- Ce-alloyed BaZrO3 perovskite with 1 Ce on the Zr sublattice per 8 formula units, equilibrium R-3 lattice, pseudocubic axes a, b, c from shortest to longest: r2SCAN+rVV10 (remark: this method missed its lab check) frequency of the soft mode polarized along a 102 cm-1, soft-mode frequency (E ∥ b) 102 cm-1, soft TO mode frequency for E ∥ c 102 cm-1, fractional soft-mode contribution to ε_ion along a 0.14, soft-mode dielectric strength normalised to the sum over all polar phonons (E ∥ b) 0.14, soft-mode share of the c-axis lattice permittivity 0.14
- (Pb, F) co-doped rutile TiO2 with 1 Pb replacing Ti and 2 F replacing O in 16 formula units, space group C2, lowest-energy configuration sampled, fully relaxed at zero pressure, a ≤ b in the parent rutile frame: PBEsol (remark: the same calculation in r2SCAN+rVV10 missed its lab check; the rutile cell can't hold a distortion that may lower it; the cell is polar, so this may be a frozen ferroelectric's response; undoped rutile TiO2 comes out much too soft) frequency of the soft mode polarized along a 55 cm-1, soft-mode frequency (E ∥ b) 55 cm-1, soft TO mode frequency for E ∥ c 38 cm-1
- rock-salt CaO supercell with 4 of its 16 Ca atoms replaced by Zn, P1, one SQS, σij = 0, pseudocubic frame with a ≤ b ≤ c: r2SCAN+rVV10 (remark: this method missed its lab check; functionals give different space groups; its force constants are noisier than usual) frequency of the soft mode polarized along a 71 cm-1, soft-mode frequency (E ∥ b) 59 cm-1, soft TO mode frequency for E ∥ c 59 cm-1, fractional soft-mode contribution to ε_ion along a 0.25, soft-mode dielectric strength normalised to the sum over all polar phonons (E ∥ b) 0.19, soft-mode share of the c-axis lattice permittivity 0.16